First-principles data

compound & symmetry & theory & result \\
\hline
ULaRb$_2$Se$_4$ & #10 & r2SCAN+rVV10 & electrons per atom (filled shells, U 5f) 3.2; band centre from the valence band top (filled shells, U 5f) -0.28 eV; electrons per atom (filled shells, Se 4p) 4.8; band centre from the valence band top (filled shells, Se 4p) -3.21 eV \\
Cu$_2$YCaSi$_4$ & #38 & r²SCAN & interband ε2 (3 eV) 14; interband ε2 (5 eV) 8.6 \\